DFT results

1. PtSi2As4 in R3: r2SCAN+rVV10 V/N 21 Å3/atom
2. BaMo2O6 in C2/c, monoclinic: r2SCAN+rVV10 V/N 13 Å3/atom